formula	symmetry	case	method	result
CsCu2F5	C2/c	-	r²SCAN	formation energy per atom -2.16 eV atom⁻¹
Tl2MnPdF6	P4/mmm	transition: Néel	PBE force theorem, mean field	Néel point from molecular-field theory with force-theorem exchange constants 680 K
tetragonal CsPb2Br5	-	-	r2SCANh	formation energy per atom -1.37 eV atom⁻¹
SrAu2O2	I41/amd	-	HSE	theoretical band gap 2.22 eV
K4Cu3MnF12	P42/mmc	-	a test of r2SCAN's magnetic order (no splitting calculated)	mean altermagnetic spin-splitting energy calculated with the HSE06 hybrid functional 0.000 eV
Ti4Re3Cu	Im-3m	-	r²SCAN	shear modulus G 76.3 GPa; Young's modulus 205 GPa
AgMnTe2	I-42d	-	r²SCAN	magnetic moment per atom 1.00 μ_B/atom
Li2CoBr2Cl2	Cmmm	bands: pbesol	constrained RPA (on PBEsol's bands without spin)	on-site Coulomb repulsion U in the frontier d bands from constrained RPA 4.2 eV; intra-atomic exchange parameter J_cRPA for the frontier d states 0.51 eV; U/W for the frontier d manifold in the constrained random-phase approximation 2.64; interionic electron-transfer cost normalised to the hopping-induced spread of the orbitals 7.72
SnBrCl	Cm	-	r2SCAN+rVV10	atomic volume 31.4 Å^3/atom
Cs3Na2TiAs3	C2/m	-	GGA-PBE	D_calc 3.89 g/cm³; E_hull (compound itself excluded from the hull) -73 meV/atom; E_coh 2.63 eV atom⁻¹
TlAgSe	P63/mmc	-	r2SCAN+rVV10	magnetic moment per atom 0.00 μ_B/atom
Ti5CrSb2	I4/mcm	-	r²SCAN	formation energy per atom -0.38 eV atom⁻¹
H2S3Cl3F3	P1	-	r2SCAN+D4	formation energy per atom -0.84 eV atom⁻¹
LaPaO4	P4/mmm	-	r²SCAN	D_calc 8.57 g/cm³; E_hull (compound itself excluded from the hull) 41 meV/atom; E_coh 7.56 eV atom⁻¹
K4Ba3V4O15	R-3m	-	r2SCAN+U	D_calc 3.26 g/cm³; E_hull (compound itself excluded from the hull) 96 meV/atom
BaSc2F8	C2/m	-	r²SCAN	formation energy per atom -4.25 eV atom⁻¹